formula, space group, case, lab value, functional, remark, result
PdFeCl4, #82, 90° magnetic spiral, -, HSE06 hybrid DFT, -, magnetic moment 0.0 μ_B/atom
NbS2, #187, -, -, vdW-DF, -, "near-Fermi-level density of states (DOS, window half-width ≈ 0.4 eV) 0.721 states/eV per atom"
TiTaO4, #14, -, -, r2SCAN meta-GGA, -, magnetic moment 0.2 μ_B/atom
LiGeBiTe3, #156, -, -, MACE-MPA-0 (machine-learned potential), -, lowest optical phonon frequency at Γ (imaginary shown as negative) 46.45 1/cm
Mg4ZrTaFe2Rh8, #139, -, -, OFR2, "doubtful: the average over energy may be far from the value at the Fermi level itself, and can even change the other way", "near-Fermi-level density of states (DOS, window half-width ≈ 0.4 eV) 0.398 states/eV per atom; spin polarization around the Fermi energy -35.61 %"
LaPdGa, P-6m2, -, -, PET-OMAD-S (machine-learned potential), doubtful: it relaxed to a cell whose proportions differ from the given one's by over 8%, Hill-averaged shear modulus GH 12.94 GPa; E_Hill 36.67 GPa; stiffness matrix element C11 119.2 GPa; stiffness matrix element C12 105.0 GPa; stiffness matrix element C13 54.17 GPa; stiffness matrix element C33 68.81 GPa
VP4, C2/c, -, -, SCAN, -, "near-Fermi-level density of states (DOS, window half-width ≈ 0.2 eV) 0.455 states/eV per atom"
Ga5N2PAs2, #160, -, -, PET-OMat-S (machine-learned potential), -, volume 18 A^3/atom
Ir2Co, #12, -, -, DFT-LDA, -, magnetic moment 0.5 μ_B/atom
CClN, #107, -, -, SevenNet-0+D3(BJ) (machine-learned potential), -, stiffness matrix element C11 2.76 GPa; stiffness matrix element C12 5.95 GPa; stiffness matrix element C13 -3.52 GPa; stiffness matrix element C33 59.03 GPa; stiffness matrix element C44 -1.66 GPa
SrCu2O2, I41/amd, "+2% biaxial strain in the (100) plane, other dimensions held", -, rigid-ion Morse (force field), -, strain energy per atom 6.237 meV/atom; average of the two in-plane principal stresses (tension taken as positive) 3.395 GPa
C16H22Br6F2Sb2Sn, P-1, -, -, r2SCAN+D3(BJ), -, Hill-averaged shear modulus GH 3.98 GPa; E_Hill 10.42 GPa; Poisson's ratio (Hill) 0.309
LaMn2SiN, Cmcm, +1.5% uniaxial strain along [100], -, HSE06 hybrid DFT, -, magnetic moment 0.0 μ_B/atom
Bi4Ge3O12, I4/mmm, +4.5% uniaxial strain along [110], "unstrained Bi4Ge3O12 (phase not stated): refractive index 2.15 (scintillator, emission peak 480 nm)", rev-vdW-DF2, -, strong optical absorption onset E_onset at 10 μm⁻¹ 3.484 eV; reflectivity at 589 nm 22.52 %; real refractive index (589 nm) 2.804; optical extinction coefficient at a wavelength of 589 nm 0.072; real refractive index (193 nm) 2.362; optical extinction coefficient at a wavelength of 193 nm 2.016
RbAu2PSe4, #23, -, -, DD-r2SCANH+SOC, -, computed minimum vertical band gap 2.695 eV
V3NbAl2N2, #156, -1.5% isotropic strain within the (11-20) plane, -, r2SCAN meta-GGA, -, "near-Fermi-level density of states (DOS, window half-width ≈ 0.2 eV) 0.539 states/eV per atom; strain energy per atom 7.006 meV/atom; average of the two in-plane principal stresses (tension taken as positive) -6.197 GPa"
WNi7, #187, +1.5% [1-100] uniaxial strain, -, SOGGA11, -, computed electronic band gap 0.0 eV
La2Ag3Au, #25, -, -, AM05, doubtful: it includes the strain energy of another functional's geometry, formation enthalpy -0.4 eV atom⁻¹
Ge7SiC8, R3m, -, -, MS0, doubtful: it includes the strain energy of another functional's geometry, formation enthalpy 0.8 eV atom⁻¹
Hf4C3N, #65, -, -, MACE-MPA-0 (machine-learned potential), -, formation enthalpy -1.3 eV atom⁻¹
HfTiNi2Si2, #160, -, -, SCAN, -, hole eff. mass (directional harmonic avg.) 0.857 mₑ
Ti4IrNi3, #166, -1.6% isotropic strain within the (0001) plane, -, r2SCAN+rVV10, -, computed electronic band gap 0.0 eV
HfVSb, #139, +1% isotropic strain within the (110) plane, -, BEEF-vdW, -, "near-Fermi-level density of states (DOS, window half-width ≈ 0.2 eV) 0.591 states/eV per atom; strain energy per atom 3.752 meV/atom; average of the two in-plane principal stresses (tension taken as positive) 3.081 GPa"
ordered CrS1.5Se0.5, #156, +1% isotropic strain within the (0001) plane, -, HSE12, -, computed minimum vertical band gap 0.799 eV
Nb3W2Mo3, #71, -1% isotropic strain within the (001) plane, -, PET-OMat-S (machine-learned potential), -, strain energy per atom 3.629 meV/atom; average of the two in-plane principal stresses (tension taken as positive) -3.525 GPa
CaSnS2, #227, -, -, GGA-PBEsol, -, volume 24 A^3/atom
Zn3S2Se, #186, at 4 GPa, -, evGW0@r2SCAN, -, computed minimum vertical band gap 3.430 eV
In2B4PSb5, Cm, -, -, PET-OMat-S (machine-learned potential), -, lowest optical phonon frequency at Γ (imaginary shown as negative) 23.52 1/cm
Zr5CdPb3, #193, +1% isotropic strain within the (0001) plane, -, HSEsol, -, "near-Fermi-level density of states (DOS, window half-width ≈ 0.4 eV) 0.599 states/eV per atom"
Hf6CuGa2, P-62m, at 8 GPa, -, TPSS, -, "near-Fermi-level density of states (DOS, window half-width ≈ 0.2 eV) 0.905 states/eV per atom"
Nb2VCr, #123, -, -, HSE06 hybrid DFT, -, compression modulus 200 GPa
ScNi2B2C, I4/mmm, -, -, optB86b-vdW, -, "near-Fermi-level density of states (DOS, window half-width ≈ 0.4 eV) 0.453 states/eV per atom"